Computed values

Calculations on KLi2Bi3Se6 (C2/m, monoclinic) with r2SCAN+rVV10 yield an E_form of -0.83 eV per atom.
With r2SCAN+rVV10, we obtain for Cs2LaNpS4 (P-3m1, trigonal) an E_form of -2.06 eV per atom.